Computed values

With PET-OMAD-S (machine-learned potential), we obtain for Al4Ag (R-3m, rhombohedral) (-2% uniaxial strain along [11-20]) a mean atomic volume of 16.1 Å³/atom.
Calculations on Nb2TaP5 (Cmc21, orthorhombic) with DFT (r2SCAN) yield a mean atomic volume of 17.8 Å³/atom.
With hybrid DFT (HSE06), we obtain for SnIn4Sb (P4mm, tetragonal) a mean atomic volume of 27.9 Å³/atom.
With r2SCAN+D3(BJ), we obtain for Hf2CdMgO6 (Amm2, orthorhombic) a mean atomic volume of 11.6 Å³/atom.